According to HSE06, cubic KRbNaInF₆ (F4̄3m) has a computed band gap of 7.66 eV.